Compound & Space group & Case & Functional & Volume per atom [Å³ per atom] \\
\hline
ZrTi$_{6}$PtSi$_{8}$ & Pm & +1.5% uniaxial strain along [001] & DFT (PBEsol) & 14.9 \\